When the gas-phase reaction e + SrF → Sr⁺ + F + 2e is calculated with r2SCAN-D4//ωB97X-D3(BJ) (remark: not checked against measurements), the 0 K thermochemical threshold energy is 11.30 eV.
When the gas-phase dissociative electron attachment e⁻ + SnH2(OMe) → SnH2⁻ + OCH3 is calculated with r2SCAN-D4//ωB97X-D3(BJ) (remark: not checked against measurements), the 0 K thermochemical threshold energy is 0.85 eV.
We ran ωB97M-V//ωB97X-D3(BJ) on the gas-phase dissociative ionization e⁻ + MgH(NHMe) → MgH + NHMe⁺ (rearranged) + 2 e⁻ (remark: not checked against measurements) and found that its 0 K thermochemical threshold energy is 9.19 eV.
We ran PBE0-D3(BJ)//ωB97X-D3(BJ) on the gas-phase dissociative ionization e⁻ + WO2(NH2) → WO(NH2) + O⁺ + 2 e⁻ (remark: not checked against measurements) and found that its 0 K thermochemical threshold energy is 21.14 eV.
We ran r2SCAN-D4//ωB97X-D3(BJ) on the gas-phase dissociative ionization e⁻ + As(vinyl)2 → As(vinyl)⁺ + C2H3 + 2 e⁻ (remark: not checked against measurements) and found that its 0 K thermochemical threshold energy is 11.36 eV.
We ran PBE0-D3(BJ)//ωB97X-D3(BJ) on the gas-phase dissociative electron attachment e⁻ + SiEt(OMe)2 → SiEt(OMe)⁻ + OCH3 (remark: not checked against measurements) and found that its 0 K thermochemical threshold energy is 3.01 eV.
We ran r2SCAN-D4//ωB97X-D3(BJ) on dissociative electron attachment to gas-phase Ir(CO)(PH3) producing Ir(CO)⁻ and PH3 (remark: not checked against measurements; includes a large, rough spin-orbit shift) and found that its 0 K thermochemical threshold energy is 0.57 eV.
When the gas-phase dissociative electron attachment e⁻ + GaCl2(SMe) → GaCl2 + SMe⁻ is calculated with B2GP-PLYP-D3(BJ)//ωB97X-D3(BJ) (remark: not checked against measurements), the 0 K thermochemical threshold energy is 1.56 eV.